Q: What does HISS give for Cs$_{3}$La$_{3}$S$_{3}$Te$_{2}$Se (Cm)?
A: The mean atomic volume is 36 Å³ per atom.